PBEsol predicts that MgCaS2O8 [R-3] has a C33 of 91.36 GPa, a C44 of 36.24 GPa, a ν_VRH of 0.270, a longitudinal wave velocity of the polycrystalline aggregate of 5.971 km s⁻¹, an isotropic aggregate V_S of 3.349 km s⁻¹ and a Θ_D (elastic) of 497.6 K.
vdW-DF2 gives TlMgAlCl6 [P312] a C33 of 22.37 GPa, a C44 of 10.00 GPa, a ν_VRH of 0.315, a longitudinal wave velocity of the polycrystalline aggregate of 3.453 km s⁻¹, an isotropic aggregate V_S of 1.793 km s⁻¹ and a Θ_D (elastic) of 195.9 K.
PBEsol gives Ti2NbC2N [P3m1] a C33 of 510.4 GPa, a C44 of 216.3 GPa, an intraband plasma frequency ω_p (isotropic average) of 5.424 eV, a basal-plane Drude plasma energy ħω_p of 5.691 eV, an unscreened plasma frequency along c of 4.848 eV and a (ρλ)_avg over directions of 10.24 10⁻¹⁶ Ω m².
PBEsol gives CaZnSi2N4 [I-4] a C33 of 151.8 GPa, a C44 of 126.0 GPa, a ν_VRH of 0.300, a longitudinal wave velocity of the polycrystalline aggregate of 8.046 km s⁻¹, an isotropic aggregate V_S of 4.303 km s⁻¹ and a Θ_D (elastic) of 639.6 K.
PBEsol predicts that Ba2Zn3Si [P-6m2] has a C33 of 54.32 GPa, a C44 of 9.72 GPa, an intraband plasma frequency ω_p (isotropic average) of 3.614 eV, a basal-plane Drude plasma energy ħω_p of 4.166 eV, an unscreened plasma frequency along c of 2.115 eV and a (ρλ)_avg over directions of 20.30 10⁻¹⁶ Ω m².
PBEsol gives TiFe4Si3 [P4/mmm] a C33 of 475.9 GPa, a C44 of 148.8 GPa, a ν_VRH of 0.251, a longitudinal wave velocity of the polycrystalline aggregate of 8.191 km s⁻¹, an isotropic aggregate V_S of 4.725 km s⁻¹ and a Θ_D (elastic) of 709.7 K.
PBEsol gives AlW2Ti3 [P4/mmm] a C33 of 229.9 GPa, a C44 of 63.07 GPa, an intraband plasma frequency ω_p (isotropic average) of 5.148 eV, a basal-plane Drude plasma energy ħω_p of 6.034 eV, an unscreened plasma frequency along c of 2.586 eV and a (ρλ)_avg over directions of 7.963 10⁻¹⁶ Ω m².
PBEsol predicts that SrNi2Cd [R-3m] has a C33 of 82.97 GPa, a C44 of 13.76 GPa, a ν_VRH of 0.320, a longitudinal wave velocity of the polycrystalline aggregate of 3.903 km s⁻¹, an isotropic aggregate V_S of 2.010 km s⁻¹ and a Θ_D (elastic) of 243.7 K.
PBEsol predicts that B4N2PAs [R3m] has a C33 of 563.1 GPa, a C44 of 142.6 GPa, a ν_VRH of 0.232, a Vickers hardness H_V from an empirical formula of 20.32 GPa, a longitudinal wave velocity of the polycrystalline aggregate of 9.779 km s⁻¹ and an isotropic aggregate V_S of 5.779 km s⁻¹.
PBEsol predicts that WNb2Mo3 [P4/mmm] has a C33 of 436.3 GPa, a C44 of 83.42 GPa, an intraband plasma frequency ω_p (isotropic average) of 7.542 eV, a basal-plane Drude plasma energy ħω_p of 7.793 eV, an unscreened plasma frequency along c of 7.012 eV and a (ρλ)_avg over directions of 7.498 10⁻¹⁶ Ω m².
PBEsol gives Ru2SiP [P4/mmm] a C33 of 442.7 GPa, a C44 of 132.4 GPa, an intraband plasma frequency ω_p (isotropic average) of 6.187 eV, a basal-plane Drude plasma energy ħω_p of 6.472 eV, an unscreened plasma frequency along c of 5.574 eV and a (ρλ)_avg over directions of 9.247 10⁻¹⁶ Ω m².
PBEsol gives Sn2AuSrSi [I4mm] a C33 of 104.5 GPa, a C44 of 35.49 GPa, a ν_VRH of 0.341, a longitudinal wave velocity of the polycrystalline aggregate of 3.649 km s⁻¹, an isotropic aggregate V_S of 1.792 km s⁻¹ and a Θ_D (elastic) of 207.6 K.